Simulation summary

With r2SCAN+rVV10, we obtain for Sc substituting for In in beta-InSe (P63/mmc) (1 in 16) an energy of substitution of -1.40 eV.
Calculations on a W substitutional on Ta in AlNb2TaB8 (P6/mmm, #191) (1 in 4) with HSE06 yield an energy of substitution of 1.96 eV.